{"compound": "adsorbate-free Mo(110)", "system": "surface Mo atom (bonded to 10 Mo, and to 2 C of the adsorbate; 0.2 Å above the adsorbate-free surface's top heavy atom) beside intact adsorbed HfCp(NMe2)3, surface concentration Γ = 0.89 nm⁻²", "method": "r2SCAN on r2SCAN+rVV10 geometries", "remark": "partly dissociated, with a bond stretched by over 18%", "net Bader charge of the molybdenum atom in the ground state [e]": 0.22, "Mo Bader charge (core-hole state, incl. hole charge) [e]": -0.21}